DFT results

Calculations on SiMe4 adsorbed on α-cristobalite SiO2(101) with 2.4 OSiMe3 and 2.4 OH per nm² (coverage 0.61 per nm², intact) with r2SCAN+rVV10 (remark: not checked against measurements; distant slab atoms move, so it may depend on the cell's size; one of several forms of this termination) yield an adsorption energy (negative if bound) of -0.35 eV.